HgBrI [P-4m2] was studied in LDA (remark: doubtful: it includes the strain energy of another functional's geometry), where its enthalpy of formation equals -0.67 eV/atom. Within RPBE, a (11-20) slab of HT-LiCoO2 (8.4 Å slab) is found to have a theoretical energy gap of 0.00 eV. The (11-20) surface of Pb2SSe [R-3m] (10.6 Å film) was studied in r2SCAN, where its electron affinity (EA) equals 4.25 eV. A neutral S-on-W antisite (site 1 of 3) in TaW3S7Se [P3m1] (36-atom cell) was studied in PBE+D3(BJ), where its mean outward displacement of first-shell atoms from the defect site equals 0.058 angstrom and its largest displacement magnitude among host-lattice atoms equals 0.102 angstrom. Bi substituting for Se in defect chalcopyrite HgGa2Se4 [I-4] (5% Bi) was studied in r2SCAN, where its cell spin magnetic moment equals 1 Bohr magnetons and its largest local magnetic moment (spin contribution) equals 0.193 Bohr magnetons. TaN [P-62m] was studied in PBE, where its unit cell dimension a equals 5.225 angstrom, its lattice parameter c equals 2.920 angstrom, its theoretical density equals 14.07 g cm⁻³, its mean NN distance equals 2.091 angstrom and its shortest interatomic distance d_min equals 2.050 angstrom. In the lab, it shows a = 5.185, c = 2.908 Å (ε, hexagonal, powder, Debye-Scherrer X-ray diffraction) and a density of 14.36 g/cm³ (hexagonal, theoretical density). A (010) slab of YAlGe [Cmcm] (20.6 Å slab) was studied in PBEsol, where its surface energy equals 1.42 J/m². Within PET-OMAD-S (machine-learned potential), a N-for-B substitution in Ni2B [I4/mcm] (site fraction 1/8) is found to have a substitutional energy of 2.89 eV.